r2SCAN meta-GGA predicts that Y2In3Al3 [No. 47] has a real part of the dielectric constant at a wavelength of 633 nm of -7.1 and an imaginary part of the dielectric function at 633 nm of 41.
r2SCAN meta-GGA gives Sr2Au4Sn3Sb [No. 115] a real part of the dielectric constant at a wavelength of 633 nm of -5.0 and an imaginary part of the dielectric function at 633 nm of 14.
r2SCAN meta-GGA predicts that CaPt2Sn [No. 194] has a real part of the dielectric constant at a wavelength of 633 nm of -4.7 and an imaginary part of the dielectric function at 633 nm of 11.
r2SCAN meta-GGA predicts that Ti2IrPt5 [No. 55] has a real part of the dielectric constant at a wavelength of 633 nm of 20 and an imaginary part of the dielectric function at 633 nm of 41.
r2SCAN meta-GGA gives LiSmCu2P2 [No. 164] a real part of the dielectric constant at a wavelength of 633 nm of 8.4 and an imaginary part of the dielectric function at 633 nm of 14.
r2SCAN meta-GGA gives SrAg3Cd2 [P6/mmm] a real part of the dielectric constant at a wavelength of 633 nm of -14 and an imaginary part of the dielectric function at 633 nm of 6.8.
r2SCAN meta-GGA predicts that Zr7Co2Pd2 [No. 44] has a real part of the dielectric constant at a wavelength of 633 nm of -2.0 and an imaginary part of the dielectric function at 633 nm of 22.
r2SCAN meta-GGA gives Ta4FeRu3 [I4/mmm] a real part of the dielectric constant at a wavelength of 633 nm of 9.2 and an imaginary part of the dielectric function at 633 nm of 22.
r2SCAN meta-GGA predicts that Rh3Ir2Pt4 [C2/m] has a real part of the dielectric constant at a wavelength of 633 nm of -29 and an imaginary part of the dielectric function at 633 nm of 31.
r2SCAN meta-GGA gives Ca4ScZn5 [No. 123] a real part of the dielectric constant at a wavelength of 633 nm of -2.4 and an imaginary part of the dielectric function at 633 nm of 7.6.
r2SCAN meta-GGA predicts that Nb2NiRh [No. 139] has a real part of the dielectric constant at a wavelength of 633 nm of -14 and an imaginary part of the dielectric function at 633 nm of 32.
r2SCAN meta-GGA predicts that Pd3RhTe2 [No. 72] has a real part of the dielectric constant at a wavelength of 633 nm of -5.7 and an imaginary part of the dielectric function at 633 nm of 17.